First-principles data

thermal ALD of Mo on Mo(321) from MoCl5, then SiH4, doses: 10 Pa for 2 s then 100 Pa for 10 s, with 5 s purges by a mean-field microkinetic model on rev-vdW-DF2 (worse than guessing on published processes) (remark: this model missed its lab check; every site acts as a step edge in the model; some by-products' volatility is assumed; no growth of Mo; that may be false, as this functional puts deposition too far uphill) → net GPC (Mo, 100 °C) 0.00 atoms/nm²